First-principles data

When cleavage on the (100) plane of LiF in Fm-3m (cut between atomic planes 1.99 Å apart, with Li and F outermost on both sides) is calculated with DFT (r2SCAN) (remark: may be a few % off, from the grid), the traction at a rigid opening displacement of 1.4 Å is 2.49 GPa, the traction at a rigid opening displacement of 1.9 Å is 0.82 GPa, the traction at a rigid opening displacement of 2.6 Å is 0.03 GPa and the traction at a rigid opening displacement of 3.6 Å is -0.09 GPa.